First-principles data

According to Boltzmann transport with scattering in proportion to the density of states (r2SCAN's bands fitted to HSE06's, with spin-orbit coupling), Y<sub>2</sub>O<sub>2</sub>(O<sub>2</sub>) (C2/m, #12) has a Seebeck coefficient at 600 K and an electron concentration of 10²¹ cm⁻³ with a scattering rate proportional to the density of states of -91 μV K⁻¹ and a p-type Seebeck coefficient S (p = 10²¹ cm⁻³, T = 600 K, τ⁻¹ ∝ DOS) of 172 μV K⁻¹.

At the Boltzmann transport with scattering in proportion to the density of states (r2SCAN's bands fitted to HSE06's, with spin-orbit coupling) level, cesium metatitanate (Cmcm, #63) shows a Seebeck coefficient at 600 K and an electron concentration of 10²¹ cm⁻³ with a scattering rate proportional to the density of states of -33 μV K⁻¹ and a p-type Seebeck coefficient S (p = 10²¹ cm⁻³, T = 600 K, τ⁻¹ ∝ DOS) of 161 μV K⁻¹.

According to Boltzmann transport with scattering in proportion to the density of states (r2SCAN's bands fitted to HSE06's, with spin-orbit coupling), CsZnTiOF<sub>5</sub> (Imma, #74) has a Seebeck coefficient at 600 K and an electron concentration of 10²¹ cm⁻³ with a scattering rate proportional to the density of states of -249 μV K⁻¹ and a p-type Seebeck coefficient S (p = 10²¹ cm⁻³, T = 600 K, τ⁻¹ ∝ DOS) of 203 μV K⁻¹.